Ir [No. 225], cleavage fracture on a (111) plane decorated with Cd_Ir substitutional defects, Cd areal density 3.91 nm⁻², i.e. 1 per 4 in-plane primitive cells, uncharged cell, interlayer spacing 2.22 Å at the cut | DFT (r2SCAN) | energy per unit area to pull the two halves far apart without relaxation: 4.635 J m⁻²